Cs2NaZnF6 (Fm-3m), under biaxial strain of +1% in the (111) plane, other dimensions fixed
functional: HSE06
E_strain: 0.904 meV/atom
average in-plane stress (tensile positive): 0.814 GPa

Cu6MoO8 (Pm-3), -1.2% [110] uniaxial strain
functional: SevenNet-0 (machine-learned potential)
E_strain: 0.110 meV/atom
uniaxial stress σ (positive in tension): -0.288 GPa